Computed values

formula & space group & system & theory & remark & result \\
\hline
alpha-quartz GeO2 & P3121 & Fe on Ge's site & DD-RSH-CAM & this method missed its lab check on levels & classical CC-diagram barrier to nonradiative electron trapping by a defect of charge 0 1.93 eV \\
2H-molybdenum disulphide & - & Pd(Mo) center & DD-RSH-CAM & a less sure level; a lower state may be missing & classical CC-diagram barrier to nonradiative electron trapping by a defect of charge 0 0.89 eV; PL peak position for radiative electron capture by the 0 charge state 0.70 eV \\